First-principles data

r2SCAN gives wurtzite AlN with P on 8.33% of the anion sites (stress-free, Al48P4N44 cell) (remark: the same calculation in HSE06 missed its lab check) a calculated band gap (counting any defect levels) of 4.03 eV.
HSE06 on r2SCAN+rVV10 geometries gives the polar Pca2₁ phase of HfO2 with 6.25 cat.% Cd and compensating vacancies on 3.12% of O sites (zero stress, one Hf30Cd2O62 SQS supercell, coherent switching, oxygen moving across the cation planes, Pbcm pathway) a calculated band gap (at the transition state) of 4.37 eV.
r2SCAN+rVV10 gives O-deficient, Ca-doped monoclinic ZrO2 (P21/c), 3.12% of cation sites holding Ca and 1.56% of O sites empty for charge neutrality (epitaxially strained to the (111) plane of the polar phase at +1% biaxial strain, in its own lowest-energy orientation, single Zr31CaO63 SQS) (remark: not checked against measurements) a calculated band gap (counting any defect levels) of 3.96 eV.
HSE06 on r2SCAN+rVV10 geometries predicts that tetragonal P42/nmc ZrO2 with Ce substituting 6.25% of the cations (epitaxially strained to the (001) plane of the polar phase at +2% biaxial strain, in its own lowest-energy orientation, single Zr30Ce2O64 SQS) (remark: not checked against measurements; the tetragonal cell is distorted, and is tetragonal only on average) has a calculated band gap (counting any defect levels) of 4.16 eV.
HSE06 predicts that Y/Ta co-substituted Pca2₁ HfO2 (Y on 3.12% of cation sites, Ta on 3.12% of cation sites) (no applied stress, one SQS realization with cell contents Hf30YTaO64) (remark: not checked against measurements) has a calculated band gap (counting any defect levels) of 5.42 eV.
r2SCAN gives O-deficient, Ca-doped monoclinic HfO2 (P21/c), 6.25% of cation sites holding Ca and 3.12% of O sites empty for charge neutrality (epitaxially strained to the (111) plane of the polar phase at +2% biaxial strain, in its own lowest-energy orientation, single Hf30Ca2O62 SQS) (remark: not checked against measurements) a calculated band gap (counting any defect levels) of 4.06 eV.
HSE06 on r2SCAN+rVV10 geometries predicts that 1L-WSSe on 1L-WSe2 (AbA/CaC, Se-W-S bottom to top) (stacking notation starts at the bottom, capitals mark anions, common in-plane lattice imposed on the layers) (remark: not checked against measurements) has a calculated band gap of 1.85 eV.
LDA predicts that m-Hf0.5Zr0.5O2 (space group P21/c) with substitutional La at 6.25% of cation sites and F at 3.12% of anion sites (no applied stress, one SQS realization with cell contents Hf15Zr15La2O62F2) (remark: not checked against measurements) has a calculated band gap (counting any defect levels) of 3.82 eV.
DD-PBE0 on r2SCAN+rVV10 geometries predicts that rutile-phase TiO2 (epitaxial (110) film at +1% misfit strain, orthorhombic Imma) (remark: not checked against measurements; its symmetry isn't settled) has a calculated band gap of 3.03 eV.
HSE06 on r2SCAN+rVV10 geometries predicts that polar orthorhombic (Pca21) Hf0.5Zr0.5O2 (stress-free, one quasi-random Hf16Zr16O64 cell, uniform polarization reversal with the polar and spacer layers swapping roles) (remark: another path to the same state is lower) has a calculated band gap (at the transition state) of 6.38 eV.
LDA predicts that NaCl-type AlN with Lu substituting 8.33% of the cations (no applied stress, one SQS realization with cell contents Al44Lu4N48) (remark: the same calculation in HSE06 missed its lab check) has a calculated band gap (counting any defect levels) of 2.90 eV.
HSE06 on r2SCAN+rVV10 geometries predicts that monoclinic (P21/c) ZrO2 with Ge on 6.25% of the cation sites (clamped to the polar phase's (001) plane at +2% biaxial strain, in its own lowest orientation, one quasi-random Zr30Ge2O64 cell) (remark: not checked against measurements) has a calculated band gap (counting any defect levels) of 5.22 eV.